Simulation summary

amorphous InGaZnO4 generated with a cooling rate of 3 K/ps, O atom (bonded to 2 In and 1 Zn; 3.58 Å from the defect) at an O vacancy holding two H (charge 0; as two H on metals; the missing O was bonded to 2 In and 1 Zn; nearest metals In at 2.0 Å, In at 2.1 Å, Zn at 2.2 Å, Ga at 2.9 Å and Zn at 3.3 Å) / HSE06 on r2SCAN geometries (remark: such values missed their lab check; a learned potential made the glass; the sign means little, as η is near 1) / quadrupole coupling C_Q of ¹⁷O: -4.95 MHz